First-principles data

HgGa2P3H3Te in Cmc21 by HSEsol → magnetization M 0.00 μ_B/atom